First-principles data

cubic LiFeCr4S8 [#216]; r2SCAN meta-GGA; largest atomic moment: 3.53 μB; magnetisation: 0.33 T; lead of parallel spins over the best other order: -105.9 meV per magnetic atom
orthorhombic LiOsWO6 [#60]; HSE06+D3; largest atomic moment: 1.25 μB; magnetisation: 0.00 T
monoclinic Li2Fe5S8 [#3]; r2SCAN meta-GGA; largest atomic moment: 3.42 μB; magnetisation: 0.15 T
triclinic NiMo2S4 [#2]; r2SCAN meta-GGA; largest atomic moment: 1.13 μB; magnetisation: 0.00 T; size of the spin polarisation at Fermi level: 0.0 %; lead of parallel spins over the best other order: -21 meV per magnetic atom
tetragonal Zr2NbAl [#131]; r2SCAN meta-GGA; largest atomic moment: 0.08 μB; magnetisation: 0.07 T; size of the spin polarisation at Fermi level: 16 %; lead of parallel spins over the best other order: 2 meV per magnetic atom
KOsO2(OH)2 [C2221]; r2SCAN meta-GGA; largest atomic moment: 1.04 μB; magnetisation: 0.00 T; lead of parallel spins over the best other order: -116 meV per magnetic atom
monoclinic Mn2CrF6 [#14]; r2SCAN+U; largest atomic moment: 4.19 μB; magnetisation: 0.00 T; lead of parallel spins over the best other order: -11 meV per magnetic atom
cubic Mn2FeGe [#216]; r2SCAN meta-GGA; largest atomic moment: 3.26 μB; magnetisation: 0.00 T; size of the spin polarisation at Fermi level: 0.0 %; lead of parallel spins over the best other order: -149 meV per magnetic atom
cubic Cs2AgFeF6 [#225]; r2SCAN meta-GGA; largest atomic moment: 4.01 μB; magnetisation: 0.00 T; lead of parallel spins over the best other order: -7 meV per magnetic atom
rhombohedral TaVC2 [#166]; r2SCAN meta-GGA; largest atomic moment: 0.35 μB; size of the spin polarisation at Fermi level: 0.0 %
hexagonal NiMoN2 [#194]; r2SCAN meta-GGA; largest atomic moment: 1.35 μB; size of the spin polarisation at Fermi level: 0.0 %; lead of parallel spins over the best other order: -110.3 meV per magnetic atom
hexagonal MnRhSn [#194]; r2SCAN meta-GGA; largest atomic moment: 4.03 μB; magnetisation: 0.96 T; size of the spin polarisation at Fermi level: 4 %; lead of parallel spins over the best other order: 51 meV per magnetic atom
tetragonal Ba3Yb2O5Te [#123]; r2SCAN meta-GGA; largest atomic moment: 0.91 μB; magnetisation: 0.00 T; lead of parallel spins over the best other order: -1 meV per magnetic atom
orthorhombic EuTe2 [#62]; DFT (PBE); largest atomic moment: 6.78 μB; magnetisation: 0.00 T; lead of parallel spins over the best other order: -6 meV per magnetic atom
monoclinic SrZnOsO5 [#15]; r2SCAN meta-GGA (remark: the magnetic order is undecided); largest atomic moment: 0.86 μB; magnetisation: 0.22 T; size of the spin polarisation at Fermi level: 100 %; lead of parallel spins over the best other order: 3.7 meV per magnetic atom
orthorhombic Li2FeN2 [#72]; r2SCAN meta-GGA; largest atomic moment: 2.31 μB; magnetisation: 0.00 T; lead of parallel spins over the best other order: -242 meV per magnetic atom
cubic Lu3Ga3Cr2O12 [#230]; r2SCAN+U; largest atomic moment: 2.46 μB; magnetisation: 0.00 T; lead of parallel spins over the best other order: -1 meV per magnetic atom
rhombohedral Co3Cr3Se8 [#166]; r2SCAN meta-GGA; largest atomic moment: 2.77 μB; magnetisation: 0.13 T; lead of parallel spins over the best other order: -32 meV per magnetic atom
TcCo3 [P63/mmc]; r2SCAN meta-GGA; largest atomic moment: 1.49 μB; magnetisation: 0.00 T; size of the spin polarisation at Fermi level: 0.0 %; lead of parallel spins over the best other order: -48 meV per magnetic atom
tetragonal Ho2NiPt7 [#139]; r2SCAN meta-GGA (remark: 4f moments left out; the magnetic order is undecided); largest atomic moment: 1.07 μB; magnetisation: 0.12 T; size of the spin polarisation at Fermi level: 31 %; lead of parallel spins over the best other order: -1 meV per magnetic atom
monoclinic FeMo2O7 [#14]; r2SCAN+U; largest atomic moment: 3.49 μB; magnetisation: 0.00 T; lead of parallel spins over the best other order: -2 meV per magnetic atom
Tl3MoBr5 [C2/m]; r2SCAN+U; largest atomic moment: 2.89 μB; magnetisation: 0.00 T; lead of parallel spins over the best other order: -44 meV per magnetic atom
tetragonal V2Bi [#139]; r2SCAN meta-GGA (remark: the magnetic order is undecided); largest atomic moment: 1.90 μB; magnetisation: 0.00 T; size of the spin polarisation at Fermi level: 0.0 %
orthorhombic MnCo3P2 [#31]; r2SCAN meta-GGA; largest atomic moment: 3.23 μB; magnetisation: 0.00 T; size of the spin polarisation at Fermi level: 0.0 %; lead of parallel spins over the best other order: -5 meV per magnetic atom